Calculated properties

We ran HISS on Se on O's site in bixbyite In2O3 (Ia-3) (net spin 0 μB at charge +2 and 1 μB at charge +1) (remark: one charge is never the lowest (negative U); from an extrapolated curve; such values missed their lab check) and found that its structural relaxation energy of the q = +1 state from the atomic positions of the q = +2 state is 1.67 eV and its mean number of phonons emitted (Huang–Rhys factor) on relaxing in charge state +1 from the charge +2 geometry is 66. When adsorbed Si2H6 on the silicon-terminated (10-12) surface of TaSi2 already bearing 7.9 CH3 per square nanometer (1.53 nm² surface supercell) is calculated with RPBE//rev-vdW-DF2 (remark: the same calculation in rev-vdW-DF2 missed its lab check on clean surfaces; the surface itself rearranges; an adsorbed state may be short-lived; it may split as it lands; an adsorbate has partly split; the layer has a lower arrangement that the search missed; it binds differently on the clean surface), the change in adsorption energy relative to the clean surface (positive = weaker binding) is 0.66 eV. We ran r2SCAN molecular dynamics on a recoiling W atom in WSe2 (2H polytype, 6-fold Se-coordinated, 150-atom supercell at 0 K, r2SCAN+rVV10 lattice constants, recoil ~3° off a bond axis, pointing towards that neighbour, 3° from the nearest bond direction, 131° from the c axis, impact parameter 0.1 Å to the Se atom 2.5 Å ahead) (remark: not checked against measurements) and found that its E_stored (relaxed defects, E_PKA = 17.2 eV) is 6.74 eV. When the (V(O)–Zr(Hf)) defect complex in HfO2 (#29) (charge +1, spin 1/2, on the O site with 3 Hf at a mean 2.10 Å, about C1 symmetry, nucleus: Zr with 6 O at 2.11 to 2.21 Å, part of the defect and with the most spin) is calculated with DD-PBE0 on HSE06 geometries (remark: the isotropic part is numerically unsure by about 3 MHz; the electron may be partly the host's own; the isotropic part lacks core polarization), the isotropic hyperfine parameter a for zirconium-91 is -124 MHz. When the reaction WCl5 → WCl4* + Cl* (dissociative adsorption) on pristine Cu(100) surface (surface cell area 1.01 nm²) is calculated with r2SCAN+rVV10, the ΔZPE‡ (transition state minus adsorbed state) is -0.02 eV, the zero-point vibrational contribution to the energy of the activated complex, relative to the separated reactants is -0.01 eV, the zero-point vibrational energy (ZPVE) correction to the adsorption energy of the reactant before it reacts is 0.01 eV and the zero-point energy correction to the reaction energy from the separated reactants to the product is 0.00 eV. When a near-interface Ga dangling bond backed by three N, SiO2 on the polar faces of Al0.25Ga0.75N (0.6 Å into the Al0.25Ga0.75N from interface 1, the metal face, (0001), of Al0.25Ga0.75N against SiO2, total charge 0, reaction: among the atoms of Ga-H + HF, a step that breaks Ga-H and F-H and forms Al-F and H-H) is calculated with RPBE (remark: one path at one site in one model; a more direct path may be much lower; an end point may not be fully relaxed; not checked against measurements), the energy of the transition state relative to the final state is 0.78 eV. When a ferroelectric o-phase (Pca21) Hf0.5Zr0.5O2 (001) layer between two grounded Ta-terminated TaN (111) contacts (ordered-alloy film of 8 cation layers, rocksalt TaN strained to the film lattice, monodomain with sharp interfaces, P relative to cubic fluorite, 1/2 F added per outermost cation at the top interface, P directed toward the top electrode) is calculated with r2SCAN+rVV10 (remark: not checked against measurements; an electrode reconstructed), the out-of-plane polarization ratio P_mid-film/P_bulk is 95 %. When Pca2₁ ZrO2 with Y on 6.25% and Nb on 6.25% of the cation sites ((001) film, equibiaxial strain +2%, one SQS realization (Zr28Y2Nb2O64), lowest unconstrained path found for polarization switching in 32 f.u.) is calculated with DFT-LDA (remark: not checked against measurements; the path passes a structure below both polar states; its saddle is one of uniform reversal), the switching barrier E_b is 21.2 meV per formula unit. We ran RPBE on a Si DB backed by three O atoms near the Si0.5Ge0.5(001)/SiO2 interface, Si0.5Ge0.5 strained to Si (3.6 Å into the amorphous SiO2 from interface 2, total charge 0, reaction: Si-H + H′2 → Si-H′ + HH′) (remark: one path at one site in one model; an end point may not be fully relaxed; the same calculation in HSE06 missed its lab check) and found that its initial-state energy relative to the isolated neutral passivated site and gas-phase H2 is 0.63 eV and its relative energy of the transition structure (zero: neutral passivated defect alone + gaseous H2) is 2.81 eV. When the (V(Si)–Bi(Si)) defect complex in diamond cubic Si (charge 0, spin 1/2, about Cs symmetry, nucleus: Si with 3 Si at 2.34 to 2.35 Å and 1 Bi at 2.71 Å, 4.57 Å from the atom with the most spin) is calculated with r2SCAN on HSE06 geometries (remark: the ground state is unsure; may be spin-contaminated), the spin density integrated over the atom's Voronoi cell is -0.077 electrons. We ran HSE06 on r2SCAN geometries on an O atom (bonded to 4 In at 2.08 to 2.47 Å) in In-Ga-Zn oxide (amorphous, 4:1:1 metal atomic ratio) (non-defective cell, melt-quench realization 7) (remark: such values missed their lab check; a learned potential made the glass) and found that its oxygen-17 quadrupolar coupling C_Q is -2.64 MHz. We ran HSE06 on r2SCAN geometries on an O atom (bonded to 1 In, 1 Ga and 2 Zn; 3.45 Å from the defect) at an O vacancy (charge 0; the missing O was bonded to 2 In and 1 Zn; nearest metals In at 1.7 Å, In at 2.2 Å, Zn at 2.4 Å, In at 3.0 Å and In at 3.1 Å) in amorphous In-Ga-Zn oxide (In:Ga:Zn = 2:1:3) (remark: such values missed their lab check; a learned potential made the glass) and found that its oxygen-17 quadrupolar coupling C_Q is 2.52 MHz.